Calculated properties

[DFT (r2SCAN)] BaRhSn (space group P21/c): mean imaginary dielectric constant ε₂ due to interband transitions at wavelengths of 800 to 2500 nm = 24
[DFT (r2SCAN)] CrIr2Zn2 (space group I4/mmm): mean imaginary dielectric constant ε₂ due to interband transitions at wavelengths of 800 to 2500 nm = 23
[DFT (r2SCAN)] Hf5Sn3N (space group P63/mcm): mean imaginary dielectric constant ε₂ due to interband transitions at wavelengths of 800 to 2500 nm = 24
[DFT (r2SCAN)] V2Fe3Si (space group P63/mmc): mean imaginary dielectric constant ε₂ due to interband transitions at wavelengths of 800 to 2500 nm = 51
[DFT (r2SCAN)] Ir5In2Sn5 (space group I4mm): mean imaginary dielectric constant ε₂ due to interband transitions at wavelengths of 800 to 2500 nm = 27
[DFT (r2SCAN)] Ti5H6 (space group Immm): mean imaginary dielectric constant ε₂ due to interband transitions at wavelengths of 800 to 2500 nm = 33
[DFT (r2SCAN)] La3Co2B2N3 (space group I4/mmm): mean imaginary dielectric constant ε₂ due to interband transitions at wavelengths of 800 to 2500 nm = 9.5
[DFT (r2SCAN)] Ti2AlSi3 (space group Amm2): mean imaginary dielectric constant ε₂ due to interband transitions at wavelengths of 800 to 2500 nm = 28
[DFT (r2SCAN)] Y3Ru2Ge3 (space group Cmcm): mean imaginary dielectric constant ε₂ due to interband transitions at wavelengths of 800 to 2500 nm = 26
[DFT (r2SCAN)] Zr4CuO2 (space group Cmcm): mean imaginary dielectric constant ε₂ due to interband transitions at wavelengths of 800 to 2500 nm = 33
[DFT (r2SCAN)] CrCoAl5 (space group P4/mmm): mean imaginary dielectric constant ε₂ due to interband transitions at wavelengths of 800 to 2500 nm = 24
[DFT (r2SCAN)] Zr2AsN (space group P63/mmc): mean imaginary dielectric constant ε₂ due to interband transitions at wavelengths of 800 to 2500 nm = 38